Computed values

SOGGA gives a neutral antimony-on-gallium antisite defect (site 1 of 3) in monoclinic Ga3In4Sb7 in #8 (42 atoms per supercell) (remark: doubtful) a net spin moment of the cell of 0.445 μB and a largest spin moment on one atom of 0.046 μB.